1. Ag₃Pd(11-20) slab (P-6m2, #187), d_slab = 5.6 Å: PBEsol surface energy 1.4 J m⁻²
2. CsPbBr₃ (cesium lead tribromide) (I4/mcm, #140), (100) surface plane, d_slab = 7.9 Å: LDA surface energy 0.2 J m⁻²